DFT results

- tetragonal ScVCu$_{4}$Zn$_{2}$ (P4/mmm, No. 123): r²SCAN resistivity–mean free path product along the worst axis 30.2 ×10⁻¹⁶ Ω m²
- hexagonal YNiPtGa (P6$_{3}$mc, No. 186): r²SCAN resistivity–mean free path product along the worst axis 15.0 ×10⁻¹⁶ Ω m²
- monoclinic La$_{6}$As$_{2}$P$_{3}$Se (C2/m, No. 12): r2SCAN+rVV10 resistivity–mean free path product along the worst axis 46.7 ×10⁻¹⁶ Ω m²
- monoclinic BaIn$_{11}$Sn (C2/m, No. 12): r²SCAN resistivity–mean free path product along the worst axis 15.2 ×10⁻¹⁶ Ω m²
- triclinic Fe$_{13}$Ge$_{2}$ (P-1, No. 2): r²SCAN resistivity–mean free path product along the worst axis 15.6 ×10⁻¹⁶ Ω m², current spin polarization 65 %
- La6Bi3As2Te (C2/m): r2SCAN+rVV10 resistivity–mean free path product along the worst axis 59.0 ×10⁻¹⁶ Ω m²
- HfMo3Fe8 (P3m1): r²SCAN resistivity–mean free path product along the worst axis 21.7 ×10⁻¹⁶ Ω m², current spin polarization -33 %
- tetragonal RuZn$_{3}$ (I4/mmm, No. 139): r²SCAN resistivity–mean free path product along the worst axis 32.0 ×10⁻¹⁶ Ω m²
- triclinic AgZn$_{4}$Ga$_{2}$ (P1, No. 1): r²SCAN resistivity–mean free path product along the worst axis 21.5 ×10⁻¹⁶ Ω m²
- tetragonal Zr$_{8}$RhPd$_{3}$ (P4/mmm, No. 123): r²SCAN resistivity–mean free path product along the worst axis 26.2 ×10⁻¹⁶ Ω m²
- Ir2ZnB (P63/mmc): r²SCAN resistivity–mean free path product along the worst axis 8.30 ×10⁻¹⁶ Ω m²
- orthorhombic Ca$_{6}$Ag$_{5}$Al (Immm, No. 71): r²SCAN resistivity–mean free path product along the worst axis 19.0 ×10⁻¹⁶ Ω m²
- orthorhombic Ca$_{2}$SnP (Cmcm, No. 63): r2SCAN+rVV10 resistivity–mean free path product along the worst axis 477 ×10⁻¹⁶ Ω m²
- orthorhombic Pd$_{6}$Pt$_{5}$Sn (Cmmm, No. 65): r²SCAN resistivity–mean free path product along the worst axis 9.68 ×10⁻¹⁶ Ω m²
- orthorhombic CaLa$_{4}$Sb$_{5}$ (Immm, No. 71): r2SCAN+rVV10 resistivity–mean free path product along the worst axis 53.8 ×10⁻¹⁶ Ω m²
- rhombohedral Au$_{12}$Zn$_{6}$In (R-3, No. 148): r²SCAN resistivity–mean free path product along the worst axis 13.6 ×10⁻¹⁶ Ω m²
- tetragonal Mg$_{2}$Pt$_{2}$In (P4/mbm, No. 127): r²SCAN resistivity–mean free path product along the worst axis 21.3 ×10⁻¹⁶ Ω m²
- La3Cu4Si4 (Immm): r²SCAN resistivity–mean free path product along the worst axis 47.8 ×10⁻¹⁶ Ω m²
- tetragonal La$_{8}$RhAu$_{5}$ (I-4, No. 82): r²SCAN resistivity–mean free path product along the worst axis 32.8 ×10⁻¹⁶ Ω m²
- MnIrZn4 (Cmcm): r²SCAN resistivity–mean free path product along the worst axis 60.6 ×10⁻¹⁶ Ω m²
- tetragonal Hf$_{4}$AlSi (I422, No. 97): r²SCAN resistivity–mean free path product along the worst axis 22.0 ×10⁻¹⁶ Ω m²
- tetragonal Hf$_{2}$Ni$_{2}$Sn (P4$_{2}$/mnm, No. 136): r²SCAN resistivity–mean free path product along the worst axis 34.4 ×10⁻¹⁶ Ω m²
- monoclinic Sr$_{3}$RuO$_{6}$ (P2$_{1}$/c, No. 14): r²SCAN resistivity–mean free path product along the worst axis 239 ×10⁻¹⁶ Ω m², current spin polarization 100 %
- monoclinic Ba$_{4}$SnTeI$_{2}$ (P2/m, No. 10): r2SCAN+rVV10 resistivity–mean free path product along the worst axis 899 ×10⁻¹⁶ Ω m²
- hexagonal Ba$_{2}$Sr$_{3}$Sb$_{3}$ (P6$_{3}$/mcm, No. 193): r2SCAN+rVV10 resistivity–mean free path product along the worst axis 508 ×10⁻¹⁶ Ω m², current spin polarization -11 %
- Mg5Ag4Bi (P4/mmm): r²SCAN resistivity–mean free path product along the worst axis 18.8 ×10⁻¹⁶ Ω m²
- tetragonal SrCaF$_{5}$ (P4/mmm, No. 123): r²SCAN resistivity–mean free path product along the worst axis 300 ×10⁻¹⁶ Ω m², current spin polarization -100 %
- tetragonal Hf$_{2}$ZrInC (P4/mmm, No. 123): r²SCAN resistivity–mean free path product along the worst axis 19.7 ×10⁻¹⁶ Ω m²
- Ba3Ag4Au4 (Immm): r²SCAN resistivity–mean free path product along the worst axis 43.6 ×10⁻¹⁶ Ω m²
- monoclinic Ba$_{6}$ZnN$_{2}$ (C2/m, No. 12): r2SCAN+rVV10 resistivity–mean free path product along the worst axis 453 ×10⁻¹⁶ Ω m²
- monoclinic Ta$_{4}$C$_{3}$ (C2/m, No. 12): r²SCAN resistivity–mean free path product along the worst axis 21.3 ×10⁻¹⁶ Ω m²
- trigonal YbAl$_{2}$Si$_{2}$O$_{8}$ (P-3c1, No. 165): r²SCAN resistivity–mean free path product along the worst axis 420 ×10⁻¹⁶ Ω m²